First-principles data

With r²SCAN + T-matrix and Boltzmann transport, we obtain for an Au substitutional on Al in α-alumina (R$\bar{3}$c, #167) (q = -2, Au relaxed off-site, no electron–phonon scattering, defect density 1e20 cm⁻³) (remark: this method missed its lab check on dopants that give free carriers; the defect's scattering is probably a little low) a mean phonon-defect scattering rate from the force-constant change alone (2 THz) of 1.6 ns⁻¹, a mean phonon-defect scattering rate from the force-constant change alone (3 THz) of 8.3 ns⁻¹, a mean phonon-defect scattering rate from the force-constant change alone (4 THz) of 33 ns⁻¹, a mean phonon-defect scattering rate from the force-constant change alone (6 THz) of 280 ns⁻¹, a mean phonon-defect scattering rate from the force-constant change alone (8 THz) of 200 ns⁻¹ and a mean phonon-defect scattering rate from the force-constant change alone (12 THz) of 230 ns⁻¹.

With PBEsol (partly with r²SCAN force constants) + T-matrix and Boltzmann transport, we obtain for H on N's site in β-Si3N4 (P63/m) (2c (on the threefold axis) N site, charge +2, no free-carrier scattering, 1e20 defects/cm³, 300 K, relaxation-time approximation) (remark: the same calculation in r2SCAN missed its lab check on dopants that give free carriers; the defect's scattering is probably a little low; this method makes the pure crystal's conductivity far too high; rough, as a distortion around the defect is nearly unstable) a phonon frequency (below which 50% of the heat is carried) of 3.3 THz and a phonon mean free path (below which 50% of the heat is carried) of 180 nm.

With PBE0-D3(BJ)//ωB97X-D3(BJ), we obtain for the gas-phase electron-impact dissociative ionization GeF(OH)$_{2}$ + e⁻ → F⁺ + Ge(OH)$_{2}$ + 2e⁻ (remark: not checked against measurements) a thermochemical threshold energy at 0 K of 20.54 eV.

Calculations on gaseous S2Cl2 (name: disulfur dichloride) with r²SCAN-D4//ωB97X-D3(BJ) yield an adiabatic ionization energy of 9.24 eV.

With HSE06-D3(BJ)//r²SCAN+rVV10, we obtain for the etch step (*O)3Si(CH3) + F(g) → (*O)3Si(CH2•) + HF(g) (F• taking H) on hydroxylated α-cristobalite SiO$_{2}$(101) with 4.9 single silanols per nm² (1.63 nm² surface cell) (remark: not checked against measurements) a reaction energy (from the separated reactants to the separated products) of -1.33 eV, a reaction energy (from the separated reactants to the adsorbed products, before desorption) of -1.91 eV and a desorption energy of the gaseous product of 0.57 eV.

Calculations on an O atom (bonded to 1 In and 2 Ga; 2.77 Å from the defect) at an O vacancy (charge +2; the missing O was bonded to 3 Ga; nearest metals Ga at 1.7 Å, Ga at 2.1 Å, Ga at 2.2 Å, Ga at 2.4 Å and Ga at 3.2 Å) in a-InGaO (In:Ga = 1:5) with r²SCAN (remark: such values missed their lab check; a learned potential made the glass) yield a quadrupole coupling C_Q of ¹⁷O of 4.12 MHz and a field-gradient asymmetry η of 0.63.

With RPBE on rescaled r²SCAN geometries, we obtain for a freestanding (111) thin film (t = 1.24 nm) of Cu (copper) (Fm$\bar{3}$m, #225) (d = 6 ML, current parallel to [1$\bar{2}$1], T = 300 K) (remark: not checked against measurements) a ballistic conductance per width of 17.5 G₀/nm, a ballistic conductance per cross-sectional area of 1.07 ×10¹⁵ S/m², a ratio to the bulk's ballistic conductance per area of 0.994 and a ratio to the bulk's conductivity (at the same constant relaxation time) of 0.983.

With transition-state theory on rev-vdW-DF2//r²SCAN+rVV10, we obtain for the reaction N-AlMe(OiPr)* + H → N-Al(OiPr)* + CH4 (ligand's removal by a hydrogen atom; following N-H* + AlMe2(OiPr) → N-AlMe(OiPr)* + CH4; the grafted Al is bonded to one N and one NH2 of the surface) on AlN(10$\bar{1}$0) fully covered by NH$_{2}$ on the top Al sites and H on the top N sites, one per site (0.93 nm² surface cell) (remark: not checked against measurements) a log10 of the rate of crossing the barrier in s⁻¹ (from the gas at 1 Torr, per free site, 100 °C) of -2.8, a log10 of the rate of crossing the barrier in s⁻¹ (from the gas at 1 Torr, per free site, 200 °C) of -1.1, a log10 of the rate of crossing the barrier in s⁻¹ (from the gas at 1 Torr, per free site, 300 °C) of -0.1, a log10 of the rate of crossing the barrier in s⁻¹ (from the gas at 1 Torr, per free site, 400 °C) of 0.7, a log10 of the rate constant of crossing the barrier in s⁻¹ (from the adsorbed state, 100 °C) of 1.4 and a log10 of the rate constant of crossing the barrier in s⁻¹ (from the adsorbed state, 200 °C) of 3.9.

Calculations on interstitial C in monoclinic HfO2 (P21/c) (charge +2, C1 symmetry, local vibrational mode: the 2nd highest of 3, an asymmetric O-C-O stretch) with RPBE at r²SCAN's lattice (remark: its lab check passed, but had no case like this) yield a harmonic wavenumber of 1126 cm-1.

Calculations on the reaction [C2H3O2]* + Mo(cht)(CO)3 → [C2H3O2]Mo(cht)(CO)2* + CO (Mo(cht)(CO)3 = tricarbonyl(cycloheptatriene)molybdenum) at a full inhibitor layer of acetic acid (bound by AcOH → C2H3O2* + ½ H2; 7.4 per nm²), less one molecule per cell, on bare W(110) (1.48 nm² cell) with rev-vdW-DF2//r²SCAN+rVV10 (remark: not checked against measurements; a lower path may exist; from a constrained structure, not a true saddle) yield a transition-state energy (relative to the separated reactants) of 2.04 eV and an activation barrier (from the adsorbed state) of 2.48 eV.

Calculations on an In atom (neighbours O at 2.07, 2.08, 2.09, 2.14 and 2.26 Å; nearest metal Zn at 2.95 Å) in amorphous InGaZnO$_{4}$ generated with a cooling rate of 270 K/ps (defect-free quenched configuration #2) with r²SCAN ΔSCF (remark: not checked against measurements; a learned potential made the glass) yield a core-level In 3d binding-energy shift (relative to its element's mean in the defect-free film) of -0.06 eV.

With ωB97X-D3(BJ), we obtain for gaseous AlHBr⁻ (singlet, anion of: bromohydridoaluminium) a Al-H distance of 1.685 Å, a Al-Br distance of 2.483 Å and a Br-Al-H angle of 94 degrees.

Calculations on Ti on Al's site in a stack of amorphous Al$_{2}$O$_{3}$ between Mo(110) electrodes with 6.2 more O per nm² (2.3 Å from the electrode surface plane at interface 1, coordinated by 5 O, 8.9×10¹³ cm⁻²) with r²SCAN (remark: one site in one model; includes another atom's leaving its site) yield a number of Bader electrons that the electrode gains from the defect of 0.25, a length of the Ti atom's shortest bond, to O of 1.87 Å and a Bader charge of the Ti atom of 1.94 e.

With LAK on r²SCAN geometries, we obtain for an O atom (bonded to 3 Ga; 3.78 Å from the defect) at interstitial H (charge -1; as H on metal; nearest metals Ga at 1.6 Å, Ga at 2.8 Å, Ga at 2.9 Å, Ga at 3.0 Å and Ga at 3.2 Å) in amorphous Ga$_{2}$O$_{3}$ (remark: such values missed their lab check; a learned potential made the glass; usually not the lowest form at this charge) a quadrupole coupling C_Q of ¹⁷O of 6.91 MHz.

Calculations on an unsupported 6-cation-layer ZrO$_{2}$ (110) slab cleaved from the tetragonal P42/nmc phase (Miller indices referred to a 3.6 × 3.6 × 5.2 Å cell, under +1.5% biaxial strain, clean surfaces, symmetry-constrained) with r²SCAN+rVV10 (remark: not checked against measurements; keeps its phase only while its symmetry is held) yield an effective coordination number in cation layer 1 (counted from the surface, mean of both faces) of 4.9, an effective coordination number in cation layer 2 (counted from the surface, mean of both faces) of 6.1 and an effective coordination number in cation layer 3 (counted from the surface, mean of both faces) of 6.1.

Calculations on the gas-phase dissociation GeMe(CF3) → Ge(CF3) + CH3 with ωB97M-V//ωB97X-D3(BJ) (remark: not checked against measurements) yield a bond dissociation energy at 0 K of 2.84 eV.

With ωB97M-V without VV10//ωB97X-D3(BJ), we obtain for gaseous Mo(NtBu)2Cl (name: bis(tert-butylimido)chloromolybdenum) (remark: not checked against measurements) a mean static electronic polarizability of 26.7 Å³.

With rev-vdW-DF2, we obtain for a 3-layer stack of α-In2Se3 (fourfold side down) in AbBcA BcCaB CaAbC stacking (anion positions in capital letters, lowest atomic plane first) (remark: not checked against measurements; rough, as the gap is nearly or fully closed) a spacing between the facing atomic planes of layers 1 and 2 (from the bottom) of 2.897 Å and a spacing between the facing atomic planes of layers 2 and 3 (from the bottom) of 2.893 Å.

With RPBE, we obtain for Si at the Σ17 (530)[001] symmetric tilt grain boundary in bcc Mo (one solute atom per 0.87 nm²) (remark: the same calculation in r2SCAN missed its lab check) a segregation energy from a substitutional site in bulk Mo (negative if bound) (most stable site) of -0.57 eV.

Calculations on a C atom (in C4H4S; bonded to H and 2 C, and to Ru of the surface; one of 2 alike) of reacted thiophene (rearranged) on adsorbate-free Ru (0001) facet (areal coverage of 0.99 per square nanometer) with RPBE ΔSCF on r²SCAN+rVV10 geometries (remark: not checked against measurements; other products may be lower) yield a core-level C 1s binding-energy shift (relative to C bonded to H and 2 C in gaseous thiophene, after adding the adsorbate-free surface's work function) of -1.35 eV.

With r²SCAN, we obtain for the tantalum adatom on the Si termination of CuAl$_{2}$-type Ta$_{2}$Si(211) (bulk-truncated surface) (remark: not checked against measurements; its lowest form is Ta on Si's site plus Si adatom; may include the magnetism of the slab's underside; another, rearranged cut of this plane is lower; this ideal face wouldn't be stable in equilibrium) an effective formation energy (against the bulk, stoichiometric crystal at 300 °C) of 1.00 eV.

Calculations on interstitial H at the core of the basal 90° Shockley partial dislocation with C core atoms in SiC (silicon carbide) (P6$_{3}$mc, #186) (4H polytype, Burgers vector 1/3⟨1-100⟩, line along ⟨11-20⟩, glide plane (0001), core structure: glide set, with the single-period reconstruction, one defect per 12.3 Å of line) with r²SCAN (remark: not checked against measurements) yield a transition level above the bulk valence band (0/-1, at the core) of 1.66 eV and a transition level above the bulk valence band (+1/-1, in the bulk) of 1.35 eV.

With r²SCAN+rVV10, we obtain for O-deficient monoclinic HfO$_{2}$ (P21/c) with 1.56% of O sites vacant and uncompensated (lattice-matched to the (001) plane of the polar phase at 0% biaxial strain, in its own lowest-energy orientation, Hf$_{32}$O$_{63}$ supercell) a monoclinic angle of 98.7 degrees, a volume per cation site of 33.93 Å³ and a mean in-plane stress (positive if tensile) of -0.7 GPa.

With CCSD(T)//PBE0-D3(BJ), we obtain for the gas-phase reaction Zr(MeCp)(NH2)3 → Zr(MeCp)(NH2)2 + NH2 (remark: not checked against measurements) a bond dissociation enthalpy at 298 K of 394.9 kJ/mol.